First-principles data

Ru2Nb3TaSi4 [No. 8]
functional: PET-OMat-S (machine-learned potential)
compression modulus: 203 GPa

Ni3Ru3Ge2Si2 [No. 8], (010) biaxial strain, ε = +1%
functional: DFT-r2SCAN
longest Ru bond length in the first coordination shell: 3.287 angstrom
(010) out-of-plane strain: -0.988 %

Sc2O3 [Pbca], +3.6% biaxial strain in the (100) plane, other dimensions held
functional: DFT-PBEsol
strain energy per atom: 34.31 meV/atom
average of the two in-plane principal stresses (tension taken as positive): 12.38 GPa

Zn6Cd3MgS10 [No. 6]
functional: PET-MAD-S 1.6+D3(BJ) (machine-learned potential)
ΔEf: -1.0 eV/atom